FeMn$_{2}$Ni$_{4}$ [R-3m], on the lattice of FePt2Ni4; DFT-PBE; density of states within about 0.2 eV of the Fermi level: 1.495 states/eV per atom; spin polarisation near the Fermi level: -46.21 %; largest spin moment on one atom: 2.951 μB
AuAl [P4/mmm], on the lattice of AuIn; rSCAN; density of states within about 0.2 eV of the Fermi level: 0.312 states/eV per atom; mean Fermi velocity: 11.80 10⁵ m/s
simple cubic Sb, at 6 GPa; rSCAN; density of states within about 0.2 eV of the Fermi level: 0.431 states/eV per atom; mean Fermi velocity: 16.61 10⁵ m/s
ZrSi$_{3}$C$_{2}$Ge$_{2}$ [P3m1]; DFT (LDA); density of states within about 0.2 eV of the Fermi level: 0.331 states/eV per atom
IrSi2 [Fm-3m], -2.4% uniaxial strain along [001]; optB88-vdW; density of states within about 0.2 eV of the Fermi level: 0.371 states/eV per atom; mean Fermi velocity: 7.440 10⁵ m/s; energy relative to the unstrained cell: 0.798 meV/atom; uniaxial stress, positive in tension: -0.877 GPa
MgHg$_{2}$N$_{2}$ [P-3m1]; RPBE; density of states within about 0.2 eV of the Fermi level: 0.449 states/eV per atom
Nb$_{3}$Mo$_{3}$Al$_{2}$ [Pmm2], +0.8% uniaxial strain along [100]; revTPSS; density of states within about 0.2 eV of the Fermi level: 0.924 states/eV per atom
NaCl-type InSe; DFT-PBE; density of states within about 0.2 eV of the Fermi level: 0.521 states/eV per atom; mean Fermi velocity: 8.047 10⁵ m/s; Drude plasma energy (mean over directions): 6.354 eV; resistivity times mean free path, ρλ (mean over directions): 10.98 10⁻¹⁶ Ω m²